silanol-terminated SiO2 (α-cristobalite, (101) face) with 4.9 single ≡Si–OH sites per nm², Si atom (in C4H12NOSi; bonded to H, O and N, and to O of the surface) of the adsorbed product of the step O-SiH2(NEt2)* + N2O → O-SiH(NEt2)(OH)* + N2 (earlier: SiH2(NEt2)2 binds at O-H and loses NEt2 as HNEt2), 0.61 nm⁻² coverage by PBEsol ΔSCF on r²SCAN+rVV10 geometries (remark: its lab check passed, but had no case like this; the product may have lower forms) → core-level Si 2p3/2 binding energy (from the vacuum level of the adsorbate-free surface, calibrated to one measured line) 107.42 eV, core-level Si 2p3/2 binding-energy shift (relative to the substrate's own line) -0.98 eV
amorphous Si3N4, surface groups: 4.3 NH2/nm² + 4.3 NH/nm², reaction N-H* + HfI4 → N-HfI3* + HI at a full inhibitor layer of acetic acid (bound by AcOH + NH2* → C2H3O2* + NH3; 4.3 per nm²), in-plane cell area 1.16 nm² by r²SCAN+rVV10 (remark: one patch of a glass that a learned potential made; the slab has a lower form) → Bader charge of the reacting H atom at the transition state 0.12 e, Bader charge of the reacting Hf atom at the transition state 2.40 e, Bader charge of the reacting I atom at the transition state -0.19 e
gas-phase reaction Ir(hfac)(cod) → Ir(hfac) + cod, cod: 1,5-cyclooctadiene, hfac: hexafluoroacetylacetonato by a collision-limit estimate on ωB97M(2)//PBE0-D3(BJ) (remark: not checked against measurements) → log10 of an upper bound on the high-pressure rate constant in s⁻¹ (200 °C) -36.1, log10 of an upper bound on the high-pressure rate constant in s⁻¹ (300 °C) -26.1, log10 of an upper bound on the high-pressure rate constant in s⁻¹ (400 °C) -19.1
the aqueous cleavage of the Si-O bond of Si(CH3)2(OSi(CH3)3)-OSi(CH3)3 by acid hydrolysis with H3O⁺, 3 further explicit waters, etchant at 1 mol/L, an alternative to the lowest path found, associative path by r²SCAN-D4/SMD//B3LYP-D4 (remark: this method missed its lab check; probably too high, as the hydronium must stay beside the bond) → Gibbs energy barrier at 25 °C (largest rise from the reactants or any minimum reached first) 99.3 kJ/mol